{"formula": "proton-transfer transition state of the gas-phase ligand exchange InF₃ + CH₃C(O)OH → In(CH₃C(O)O)F₂ + HF", "case": "on the singlet potential energy surface", "xc": "ωB97X-D3(BJ)", "In-F distance (breaking bond) [Å]": 2.30, "In-F Mayer bond order (breaking bond)": 0.28, "H-O distance (breaking bond) [Å]": 1.62, "H-O Mayer bond order (breaking bond)": 0.08, "In-O distance (forming bond) [Å]": 2.11, "In-O Mayer bond order (forming bond)": 0.83}
{"formula": "the gas-phase ligand exchange InF3 + GeH4 → InHF2 + GeH3F", "xc": "ωB97X-D3(BJ)", "In-F distance (reacting bond in the first reactant) [Å]": 1.92, "In-F Mayer bond order (reacting bond in the first reactant)": 0.91, "Hirshfeld charge on the In in the first reactant [e]": 0.99, "Ge-H distance (reacting bond in the second reactant) [Å]": 1.53, "Ge-H Mayer bond order (reacting bond in the second reactant)": 0.96, "Hirshfeld charge on the Ge in the second reactant [e]": 0.24}